DFT results

Crystal  Space group  Theory  Result
Y2CuGeBi  No. 194  r²SCAN  modulus of rigidity 47.9 GPa; elastic modulus (E) 119 GPa; ν 0.25; volumetric mass density 7.29 g cm⁻³; B 77.6 GPa; universal anisotropy 0.17
K3LiCr2O8  No. 164  r²SCAN  electron effective mass m* 9.00 m₀
K2Cu2TiS4  No. 132  r2SCAN shifted to the HSE06 gap  index of refraction at 589 nm for light polarized perpendicular to the c-axis 2.54; refractive index for 589 nm light polarised parallel to the c-axis 2.29
Cs5AgBi2  R-3m  r2SCAN+rVV10 shifted to the HSE06 gap  long-wavelength refractive index 2.74; ε_inf 7.50; RI at 589 nm 3.91; Δn(λ → ∞) 0.362; double refraction for 589 nm light 1.440; optical absorption edge at 1 μm⁻¹ (direct transitions only) 1.67 eV
Ti3Ni2IrAl3  P-62m  r²SCAN  distance between the nearest nickel and aluminum atoms 2.53 Å; distance between the nearest iridium and aluminum atoms 2.55 Å; distance between the nearest titanium and nickel atoms 2.66 Å
C8H12ClN3O  No. 2  r2SCAN+rVV10  modulus of rigidity 6.1 GPa; elastic modulus (E) 16.3 GPa; ν 0.34; volumetric mass density 1.48 g cm⁻³; B 14.2 GPa; universal anisotropy 3.2
Cs2HfCl8  No. 12  r2SCAN+rVV10  computed smallest direct band-gap energy Eg,dir 3.10 eV; bandgap calculated with spin–orbit coupling (SOC) 3.07 eV
ZrBe5  No. 191  r²SCAN  electric field gradient Vzz at Zr 1.22 ×10²¹ V/m²; Zr-site field-gradient asymmetry parameter 0.00; magnitude of e²qQ/h at the Zr site 5.20 MHz; highest Zr NQR frequency 1.56 MHz
CoNi5Pd12  No. 65  r²SCAN  formation enthalpy -0.02 eV atom⁻¹
Ba2V2O7  No. 2  r²SCAN  hole effective mass at 3° from the normal to the ac plane 11 m₀; effective mass of holes at 25° to the a-axis 27 m₀; hole effective mass at 26° from the c* axis 47 m₀
SrCoAsO6  P312  r2SCAN+U  formation enthalpy -1.65 eV atom⁻¹
Ba3InRu2O9  No. 194  r²SCAN  avg. spin mag. moment per Ru (own + induced) 2.5 Bohr magnetons